DFT results

Task: estimate the PBEsol on r²SCAN geometries result for Rh migration by the vacancy mechanism in Ni2Al3 in P-3m1 (on Ni's site, paired with a vacancy of Ni) (remark: not checked against measurements).
Answer: solute–vacancy binding energy (positive = attractive) 0.05 eV

Q: What does DFT-r2SCAN give for vacancy-assisted lanthanum migration in AlSc in Pm-3m (substitutional on the Sc site, paired with V_Sc) (remark: not checked against measurements; may not be converged with the cell's size)?
A: The solute–vacancy binding energy (positive = attractive) is 0.26 eV.